DFT results

Calculations on Bi2ZnTiO6 (bismuth zinc titanium oxide) in Pmm2 with HSE06+D3 yield a computed smallest valence-to-conduction band separation at the same k-point of 3.17 eV, a ρ_calc of 7.90 g cm⁻³ and an energy above the lowest-energy combination of other phases of 39 meV/atom. Calculations on KBO2 in Cmc21 with DFT-HSE06 yield a computed smallest valence-to-conduction band separation at the same k-point of 5.83 eV, a ρ_calc of 2.31 g cm⁻³ and an energy above the lowest-energy combination of other phases of 50 meV/atom. As measured, KBO2 (R-3c) has a density of 2.3 g/cm³ (298 K).